lithium thioindate (LiInS2) (space group No. 115) by HSEsol => theoretical Eg (direct) 2.937 eV, reciprocal of the direction-averaged inverse hole effective mass 0.595 m_e; vs lab value: LiInS2 (Pna21): band gap 3.56 eV (298 K)
Sc2ZrZn6 (space group No. 191) by hybrid DFT (HSE06) => theoretical energy gap 0.00 eV
CuGaSTe (space group No. 24) by optPBE-vdW => mean atomic volume 23.9 Å^3/atom
Ni2CuAgC8N8 (space group No. 38) by r2SCAN+rVV10 => net magnetization 0.10 μB per atom